compound	symmetry	theory	result
LiYPtSi	F-43m	GGA-PBEsol	mean atomic volume 16 Å3/atom
TaWV2S8 (tantalum tungsten vanadium sulfide)	P3m1	rVV10	density of states N(E) averaged over approximately EF ± 0.4 eV 0.395 states/eV per atom; spin polarization near EF -23.22 %; Voigt–Reuss–Hill shear modulus 28.53 GPa; polycrystalline Young's modulus (Hill) 72.78 GPa; elastic stiffness constant C11 184.6 GPa; elastic stiffness constant C12 55.76 GPa